Computed values

Q: What does DFT-r2SCAN give for Y3Cu4Al7 in C2/m?
A: The width of the photon-energy range with hyperbolic dispersion is 0.00 eV and the average interband ε₂ between 800 and 2500 nm is 42.

Q: What does DFT-r2SCAN give for InCuZrHf in P4mm, No. 99?
A: The width of the photon-energy range with hyperbolic dispersion is 0.00 eV and the average interband ε₂ between 800 and 2500 nm is 45.

Q: What does DFT-r2SCAN give for AuPd2W in R-3m, No. 166?
A: The width of the photon-energy range with hyperbolic dispersion is 0.00 eV and the average interband ε₂ between 800 and 2500 nm is 41.

Q: What does DFT-r2SCAN give for Sn3Mg5 in Cmmm, No. 65?
A: The width of the photon-energy range with hyperbolic dispersion is 0.00 eV and the average interband ε₂ between 800 and 2500 nm is 37.

Task: estimate the DFT-r2SCAN result for Y4Pd3Pt in Pmm2.
Answer: width of the photon-energy range with hyperbolic dispersion 0.00 eV and average interband ε₂ between 800 and 2500 nm 24

Task: estimate the DFT-r2SCAN result for Y8CAs3Se4 in R-3m.
Answer: width of the photon-energy range with hyperbolic dispersion 0.00 eV and average interband ε₂ between 800 and 2500 nm 3.6

Q: What does DFT-r2SCAN give for LaLuO2 in R-3m?
A: The width of the photon-energy range with hyperbolic dispersion is 0.23 eV and the average interband ε₂ between 800 and 2500 nm is 32.

Q: What does DFT-r2SCAN give for Ga2Zn2LaCa2 in R-3m, No. 166?
A: The width of the photon-energy range with hyperbolic dispersion is 0.00 eV and the average interband ε₂ between 800 and 2500 nm is 30.

Task: estimate the DFT-r2SCAN result for VNi9Ge2 in P4/mmm.
Answer: width of the photon-energy range with hyperbolic dispersion 0.00 eV and average interband ε₂ between 800 and 2500 nm 62

Q: What does DFT-r2SCAN give for YCa in R-3m, No. 166?
A: The width of the photon-energy range with hyperbolic dispersion is 0.00 eV and the average interband ε₂ between 800 and 2500 nm is 28.

Task: estimate the DFT-r2SCAN result for Zn6PdNi in P4/mmm, No. 123.
Answer: width of the photon-energy range with hyperbolic dispersion 0.00 eV and average interband ε₂ between 800 and 2500 nm 11

Q: What does r2SCAN+rVV10 give for Bi6PtPd in R-3, No. 148?
A: The width of the photon-energy range with hyperbolic dispersion is 0.00 eV and the average interband ε₂ between 800 and 2500 nm is 74.

Q: What does DFT-r2SCAN give for AuCuCa in C2/m, No. 12?
A: The width of the photon-energy range with hyperbolic dispersion is 0.00 eV and the average interband ε₂ between 800 and 2500 nm is 27.

Task: estimate the DFT-r2SCAN result for Rh5NiV2 in I4/mmm, No. 139.
Answer: width of the photon-energy range with hyperbolic dispersion 0.00 eV and average interband ε₂ between 800 and 2500 nm 74

Task: estimate the DFT-r2SCAN result for Y6IrSe3S2 in C2/m.
Answer: width of the photon-energy range with hyperbolic dispersion 0.00 eV and average interband ε₂ between 800 and 2500 nm 24

Task: estimate the DFT-r2SCAN result for Ga2Zn3Ca2 in C2/m, No. 12.
Answer: width of the photon-energy range with hyperbolic dispersion 0.00 eV and average interband ε₂ between 800 and 2500 nm 36

Task: estimate the DFT-r2SCAN result for Sn4CuSr in P2_1/m, No. 11.
Answer: width of the photon-energy range with hyperbolic dispersion 0.00 eV and average interband ε₂ between 800 and 2500 nm 47

Q: What does DFT-r2SCAN give for AlAuTa2 in Pmmm, No. 47?
A: The width of the photon-energy range with hyperbolic dispersion is 0.00 eV and the average interband ε₂ between 800 and 2500 nm is 40.

Task: estimate the DFT-r2SCAN result for Zn2Pt2LaSr in P-3m1, No. 164.
Answer: width of the photon-energy range with hyperbolic dispersion 0.00 eV and average interband ε₂ between 800 and 2500 nm 27

Task: estimate the DFT-r2SCAN result for LaNi4Zn8 in I4/mmm.
Answer: width of the photon-energy range with hyperbolic dispersion 0.00 eV and average interband ε₂ between 800 and 2500 nm 34

Task: estimate the DFT-r2SCAN result for AlIn2Pd4La in R-3m, No. 166.
Answer: width of the photon-energy range with hyperbolic dispersion 0.00 eV and average interband ε₂ between 800 and 2500 nm 32

Task: estimate the DFT-r2SCAN result for AgCuSr2 in Amm2, No. 38.
Answer: width of the photon-energy range with hyperbolic dispersion 0.00 eV and average interband ε₂ between 800 and 2500 nm 26

Task: estimate the DFT-r2SCAN result for RuNb3B7 in Cmcm, No. 63.
Answer: width of the photon-energy range with hyperbolic dispersion 0.00 eV and average interband ε₂ between 800 and 2500 nm 60

Task: estimate the DFT-r2SCAN result for SnIn2ZnBa in Imm2, No. 44.
Answer: width of the photon-energy range with hyperbolic dispersion 0.00 eV and average interband ε₂ between 800 and 2500 nm 36

Task: estimate the DFT-r2SCAN result for Zn3Rh2Ti3 in P-62m, No. 189.
Answer: width of the photon-energy range with hyperbolic dispersion 0.00 eV and average interband ε₂ between 800 and 2500 nm 50

Task: estimate the DFT-r2SCAN result for BaPdIn2 in Cmcm.
Answer: width of the photon-energy range with hyperbolic dispersion 0.00 eV and average interband ε₂ between 800 and 2500 nm 32

Task: estimate the DFT-r2SCAN result for Ir3BaSi2 in P6/mmm, No. 191.
Answer: width of the photon-energy range with hyperbolic dispersion 0.00 eV and average interband ε₂ between 800 and 2500 nm 33

Q: What does DFT-r2SCAN give for ordered Mg7Sn0.5Si0.5 in P-6m2, No. 187?
A: The width of the photon-energy range with hyperbolic dispersion is 0.00 eV and the average interband ε₂ between 800 and 2500 nm is 77.

Task: estimate the DFT-r2SCAN result for Sn6NiY2 in Cmmm, No. 65.
Answer: width of the photon-energy range with hyperbolic dispersion 0.00 eV and average interband ε₂ between 800 and 2500 nm 38

Task: estimate the DFT-r2SCAN result for Ni2In-type GaPtMn.
Answer: width of the photon-energy range with hyperbolic dispersion 0.00 eV and average interband ε₂ between 800 and 2500 nm 17

Task: estimate the DFT-r2SCAN result for Ca2IrZn3Ge4 in P-4m2.
Answer: width of the photon-energy range with hyperbolic dispersion 0.00 eV and average interband ε₂ between 800 and 2500 nm 34

Q: What does DFT-r2SCAN give for Sr2MgRh2 in Immm?
A: The width of the photon-energy range with hyperbolic dispersion is 0.00 eV and the average interband ε₂ between 800 and 2500 nm is 16.